With PBEsol, we obtain for manganese replacing titanium in TiSi2 [Fddd, orthorhombic] (a < b < c) (remark: not checked against measurements; it's magnetic in only some functionals) a formation energy relative to that of Mn's most stable site (extreme Ti-rich limit, where a native defect costs no energy) of 0.30 eV, a formation energy relative to that of Mn's most stable site (extreme Si-rich limit, where a native defect costs no energy) of 0.00 eV and a formation energy relative to that of Mn's most stable site (chemical potentials midway between their two extremes) of 0.00 eV.